When Ti-doped polar orthorhombic Hf0.5Zr0.5O2 (Pca2₁) with Ti on 12.5% of cation sites (stress-free, one quasi-random Hf14Zr14Ti4O64 cell, single domain, axis 1 the long one and 3 along the polarization as counted from fluorite) is calculated with r²SCAN+rVV10 (remark: not checked against measurements; uncertain, as one strain is very soft; functionals disagree widely), the piezoelectric coefficient d33 is -3.5 pm/V.
When LaAuSb2 in P4/nmm (r2SCAN structure) is calculated with r²SCAN + Boltzmann transport with a constant relaxation time (remark: this method missed its lab check on Hall coefficients for a constant mean free path; without dispersion, so weakly bound layers or chains may lie too far apart; the mean Hall coefficient's sign depends on the scattering that is assumed; so anisotropic that a polycrystal's value can lie far from the mean), the weak-field ordinary Hall coefficient at 295 K with the magnetic field along the a axis is -12.4 ×10⁻¹⁰ m³/C, the ordinary weak-field Hall coefficient at 295 K with the field along the c axis (negative for electron-like carriers) is 0.922 ×10⁻¹⁰ m³/C and the low-field ordinary Hall constant at 295 K, averaged over field directions (positive if hole-like) is -7.99 ×10⁻¹⁰ m³/C.
When a-In2O3 with interstitial F (at a site where it rests at charge -1 as a fluoride ion, with F bonded to In at 2.24 Å, In at 2.40 Å, In at 2.41 Å, In at 2.58 Å, Fermi level at the conduction band minimum, against ½F2) is calculated with HSE06 (relaxed in HSE06) (remark: a learned potential made the glass; not checked against measurements; one site in one model), the formation energy at charge -1 is -3.32 eV.
When a two-atom system of uncharged Mg and Pt in free space (lowest electronic state found, relative to the separate atoms) is calculated with scalar-relativistic PBE0 (remark: not checked against measurements), the pair potential V(r) at r = 0.25 Å is 8843.9 eV, the pair potential V(r) at r = 0.3 Å is 5652.5 eV, the pair potential V(r) at r = 0.35 Å is 3798.3 eV, the pair potential V(r) at r = 0.4 Å is 2653.3 eV, the pair potential V(r) at r = 0.45 Å is 1896.3 eV and the pair potential V(r) at r = 0.5 Å is 1376.3 eV.
When an O atom (bonded to 2 Si at 1.62 to 1.67 Å with an angle of 119°; 1.4 Å from the defect's centre; 1.3 Å into the Si from the interface) at a regular Si-Si bond with added H and NH2 (charge 0; 0.4 Å into the Si from the interface) in a stack of model 2 of the SiO2/Si(001) interface is calculated with PBEsol ΔSCF on HSE06 geometries (remark: atoms' shifts narrowly missed their lab check; one small model of the interface), the O 1s CLS vs. the same atom with the defect absent is -0.16 eV, the initial-state O 1s binding energy shift relative to the same atom in the defect-free structure is -0.24 eV and the core-hole screening contribution to the O 1s shift with respect to the same atom in the absence of the defect is 0.08 eV.
When polar o-Hf0.5Zr0.5O2 (Pca2_1) with a cation sublattice that is 12.5% V and 3.12% vacant, the vacancies compensating the V (stress-free, one quasi-random Zr14Hf13V4O64 cell, single domain, axis 1 the long one and 3 along the polarization as counted from fluorite) is calculated with PBEsol (remark: not checked against measurements), the piezoelectric tensor element e33 is -2.37 C/m2, the piezoelectric tensor element e31 is -5.43 C/m2, the piezoelectric tensor element e32 is -3.23 C/m2, the piezoelectric tensor element e15 is -1.00 C/m2 and the piezoelectric tensor element e24 is 0.40 C/m2.
We ran r²SCAN+rVV10 on a top Al atom (originally bonded to 2 O and 2 F) carrying 2 py (py = pyridine) on amorphous Al2O3 with 7.2 F/nm² (1.11 nm² cell) (remark: a state may be metastable; crowded by its periodic images; one patch of a glass that a learned potential made; the surface is metastable, as it has a lower form) and found that its net Bader charge on the Al atom is 2.58 e, its sum of the Bader charges of the ligands is 0.09 e, its outward atomic displacement of Al is 0.19 angstrom, its d_min(Al–surface) is 1.78 angstrom and its number of remaining Al–surface bonds is 3.
When the Si–N bond-breaking reaction between OH⁻ and a cluster mimicking silicon nitride (Si(OH)2F-NHSiH3) under aqueous conditions (3 further explicit waters, etchant at 1 mol/L, associative path) is calculated with ωB97M-V/SMD//B3LYP-D4 (remark: this method missed its lab check; ωB97M-V's Si-N barriers are far below those from measured etch rates), the gas-phase electronic energy term in the Gibbs free energy barrier ΔG‡ at 25 °C is 44.7 kJ mol⁻¹, the continuum solvation correction ΔΔG_solv to the free-energy barrier at 25 °C is 0.8 kJ mol⁻¹, the zero-point correction to the Gibbs free energy barrier at 25 °C is -1.6 kJ mol⁻¹, the ΔH_therm contribution to ΔG‡(25 °C) is -4.8 kJ mol⁻¹ and the contribution of the entropy of activation to ΔG‡ at 25 °C (−TΔS‡) is 10.7 kJ mol⁻¹.
We ran HSE06 on GaN (wurtzite), Zn content 16.7% and Zr content 16.7% of cation sites (stress-free, one quasi-random Ga32Zn8Zr8N48 cell) (remark: not checked against measurements) and found that its longitudinal wave velocity along the c axis at constant electric displacement is 6.95 km/s.
We ran HSE06 on r²SCAN geometries on an O atom (bonded to 3 Ga; 3.65 Å from the defect) at interstitial H (charge -1; as a hydroxyl; nearest metals Ga at 2.4 Å, Ga at 2.4 Å, Ga at 2.4 Å, Ga at 2.5 Å and Ga at 2.8 Å) in a-In–Ga–Zn–O with cation ratio In:Ga:Zn = 1:4:1 (remark: such values missed their lab check; a learned potential made the glass; it may ionize in a larger cell; metals trap two of the electrons, and in HSE06 such forms are almost never as stable as charge +1) and found that its C_Q (e²qQ/h) of ¹⁷O is 3.84 MHz.
When gaseous PH⁺ (cation of: phosphorus monohydride) is calculated with ωB97M-V//ωB97X-D3(BJ), the spin multiplicity of the ground state is 2.
We ran harmonic transition-state theory on rev-vdW-DF2 on the breakup of surface-bound Si3H8 into an adsorbed SiH3SiH2SiH2 fragment and one hydrogen adatom on the scandium/silicon-terminated (010) face of ScSi (c the shortest axis, b the longest) (remark: this method missed its lab check on barriers; it probably has a faster way to split) and found that its 200 °C forward rate constant, log10(k/s⁻¹) is 12.8, its 300 °C forward rate constant, log10(k/s⁻¹) is 12.9, its 400 °C forward rate constant, log10(k/s⁻¹) is 13.0 and its log10 of the reactive sticking coefficient at 300 °C is 0.0.
When a free-standing ZrO2 slab (parent phase: monoclinic P21/c, orientation: (010), cation layers: 6) (in-plane lattice relaxed, with areas as cut, bare) is calculated with r²SCAN+rVV10 (remark: not checked against measurements), the ECN of cation layer 1 from each surface, averaged over the two sides is 5.2, the ECN of cation layer 2 from each surface, averaged over the two sides is 6.4 and the ECN of cation layer 3 from each surface, averaged over the two sides is 6.6.
We ran ωB97M-V//ωB97X-D3(BJ) on the gas-phase dissociation GeMe(NH2)⁺ → Ge(NH2) + CH3⁺ (remark: not checked against measurements) and found that its dissociation energy at 0 K is 4.32 eV.
When the transition state of the gas-phase oxidative addition Rh(Me-amd)(CO) + H2O → RhH(Me-amd)(OH)(CO) (singlet path; Me-amd: N,N'-dimethylacetamidinate) is calculated with ωB97X-D3(BJ), the modulus of the imaginary frequency ω‡ is 1000 1/cm and the total Hirshfeld charge of the reactant 1 fragment is 0.19 e.
When a surface Si atom (bonded to 3 O, and to O of the adsorbate; 1.4 Å below the adsorbate-free surface's top heavy atom) beside the adsorbed product of the step OH* + CF3COOH → O2CCF3* + H2O on silanol-terminated SiO2 (α-cristobalite, (101) face) with 4.9 single ≡Si–OH sites per nm² (coverage 0.61 per nm²) is calculated with r²SCAN on r²SCAN+rVV10 geometries (remark: the product may have lower forms), the initial-state Bader charge of Si (no core hole) is 3.23 e and the Bader charge of Si with the core hole (hole charge included) is 3.50 e.
We ran LDA on the perovskite polymorph of NdScO3 (stress-free, space group Pnma, pseudocubic axes a ≤ b ≤ c, single domain at 0 K and fixed strain) and found that its static dielectric constant along a is 23.6, its static permittivity in the b direction is 23.7 and its total (ionic + electronic) dielectric constant in the c direction is 23.7.
We ran HSE06 on an oxygen vacancy in hafnium orthosilicate in I4_1/amd (charge -1, spin 1/2, about Cs symmetry, nucleus: Si with 3 O at 1.69 Å, 2.91 Å from the atom with the most spin) (remark: this charge is never the stable one; the isotropic part lacks core polarization) and found that its A_iso(²⁹Si) is -3.16 MHz and its b(²⁹Si) (A∥ = a + 2b) is -7.59 MHz.
We ran transition-state theory on RPBE with PBEsol's prefactor on a single Rh adatom at an A step (with a square microfacet), with Al in every second site of its edge, of Rh(111) (remark: the same calculation in r2SCAN+rVV10 missed its lab check on barriers; the added element's arrangement is assumed) and found that its Γ_edge per path for hops along the step foot at 25 °C is 0.30 s⁻¹, its Γ_edge per path for hops along the step foot at 100 °C is 140 s⁻¹, its Γ_edge per path for hops along the step foot at 250 °C is 150000 s⁻¹ and its Γ_edge per path for hops along the step foot at 400 °C is 6.9e+06 s⁻¹.
We ran r²SCAN+rVV10 on the reaction WF6 → WF5* + F* at a full inhibitor layer of acetylacetone (enol) (bound by Hacac + NH2* → C5H7O2* + NH3; 3.4 per nm²) on a-Si3N4 slab terminated by NH2 (4.3 nm⁻²) and NH (4.3 nm⁻²) (1.16 nm² cell) (remark: not checked against measurements; its edge-sharing tetrahedra may be unusually reactive; one patch of a glass that a learned potential made; the slab has a lower form) and found that its reaction energy with the products still adsorbed, referenced to the separated reactants is 0.13 eV.
We ran rev-vdW-DF2 with HSE06 band edges on a cadmium-for-lanthanum substitution in hexagonal lanthanum(III) oxide (with the pure elements as reservoirs) (remark: not checked against measurements) and found that its midgap formation energy is 6.02 eV and its defect charge state q (EF at midgap) is -1 e.
We ran r2SCAN on a Zn atom (bonded to 4 O at 1.89 to 2.11 Å) (the 3rd highest in coupling of 3 such) in InGaZnO4 quenched into the amorphous state at 270 K ps⁻¹ (defect-free, quenched sample 8) (remark: such values missed their lab check; a learned potential made the glass) and found that its ⁶⁷Zn quadrupole coupling constant (C_Q) is -29.2 MHz and its quadrupole asymmetry parameter η is 0.74.
We ran LDA on Ce-doped polar orthorhombic HfO2 (Pca2₁) with Ce on 12.5% of cation sites (stress-free, one quasi-random Hf28Ce4O64 cell) (remark: not checked against measurements) and found that its one third of the trace of the optical dielectric tensor is 5.52.
We ran r2SCAN on a strontium-for-hafnium substitution in m-hafnium dioxide (net spin 0 μB at charge 0 and 1 μB at charge -1, in a metastable form at charge -1) (remark: one charge is never the lowest (negative U)) and found that its mass-weighted displacement ΔQ between charge states 0 and -1 is 8.73 amu^½ Å and its maximum atomic displacement between charge states 0 and -1 is 1.60 angstrom.